Calculated properties

According to r2SCAN+rVV10, a neutral Al vacancy (site 3 of 3) in monoclinic InGaAl3N5 in Cm (30-atom supercell) has a total magnetic moment per cell of 3 μ_B and a maximum local spin moment of 0.571 μ_B. At the DFT-LDA level, monoclinic Sc3Zn7Ga2(100) surface in C2/m (thickness t = 4.2 Å) (remark: doubtful: it includes the strain energy of another functional's geometry) shows a surface energy σ of 1.58 J m-2. At the r2SCAN meta-GGA level, the (010) surface of Ti3CN2 in Cmcm (12.7 Å film) shows an electronic DOS in a window of about ±0.2 eV centered on the Fermi energy of 0.358 states/eV per atom. At the HSE06 hybrid DFT level, an Al-for-Ga substitution in tetragonal Zn3GaO4 in I-42m (1 out of 4) shows a ΔE_sub of -2.51 eV. According to N12-SX, the (110) surface of Zn2SeTe in I-42d (6.2 Å film) has a calculated band-gap energy of 2.69 eV. Measurements on bulk ZnSe0.5Te0.5 (alloy, F-43m) find a band gap of 2.3 eV. At the PET-OMAD-S (machine-learned potential) level, rhombohedral Lu2Te3 in R-3 shows a volume of 32.2 A^3/atom. According to DFT (PBEsol), rhombohedral MgZn6O7 in R3m has a bulk elastic modulus of 141 GPa. At the DFT (PBEsol) level, the (010) surface of HgZn3SSe3 in Cm (6.0 Å film) shows an IP of 5.64 eV.